Calculated properties

We ran DFT-r2SCAN on Zr4CuGa (I422) and found that its volume per atom is 19.6 Å^3/atom. We ran r²SCAN+rVV10 on TiCuSn (P63mc) (remark: the magnetic order is undecided) and found that its maximum magnetic moment on an individual atom is 0.30 μB, its net magnetization is 0.00 T, its magnitude of the spin polarization at the Fermi level is 0.00 % and its FM stabilisation energy against the most favourable competing order is -1 meV per magnetic atom. When La4Ti2SnO12 (R-3) is calculated with DD-RSH-CAM with spin-orbit coupling, the offset of the lowest direct gap above the band gap calculated with DD-RSH-CAM is 0.00 eV. We ran DFT-r2SCAN on Ca2IrPdP2 (Pmc21) and found that its shear elastic modulus is 41 GPa and its Young's modulus is 108 GPa. We ran r²SCAN with the coupling to phonons on ScCu3Al2 (P63/mmc) and found that its Sommerfeld constant from r2SCAN with any spin-orbit coupling correction included is 4.44 mJ/(mol K²). We ran anisotropic Eliashberg theory in r²SCAN on Zr4SiC3 (P63/mmc) and found that its superconducting transition temperature from anisotropic Eliashberg theory in r2SCAN, including any correction for spin-orbit coupling is 1.6 K. When CsFeO2 (Fd-3m) is calculated with r²SCAN+U, the calculated band gap Eg is 3.92 eV. We ran r²SCAN+U on Sr12Co10O27 (P1) and found that its maximum magnetic moment on an individual atom is 2.61 μB, its net magnetization is 0.00 T and its FM stabilisation energy against the most favourable competing order is -60 meV per magnetic atom.